r2SCAN50 run on Zn2HgMgSe4 in P-4m2, (001) biaxial strain, ε = -3% (remark: doubtful: differences from other cells or methods may come from unequal k-meshes, smearings or other settings) finished: calculated smallest direct gap = 4.031 eV